Calculated properties

r2SCAN on r2SCAN+rVV10 geometries run on TMS-functionalized α-cristobalite SiO2(101) with 2.4 O-TMS and 2.4 OH per nm², intact adsorbed AlCl3, at a coverage of 0.61/nm² (remark: one of several forms of this termination) finished: adsorbate-induced VL shift vs. the surface before adsorption = 0.57 eV